First-principles data

Crystal, Space group, Case, Method, N(E) within ~0.4 eV of EF [states/eV per atom]
Y3ZrO, "Pm-3m, #221", "neutral zirconium vacancy, cell size N_atoms = 40", r²SCAN, 1.084
NbIr3, "Pm-3m, #221", "lead-on-iridium substitution, substitution level 1/24", rev-vdW-DF2, 0.434
In2BiO2, "Fmmm, #69", -, HSE06, 0.247
WNi6Ga, "P4/mmm, #123", "neutral tungsten vacancy, cell size N_atoms = 32", HSE06, 0.362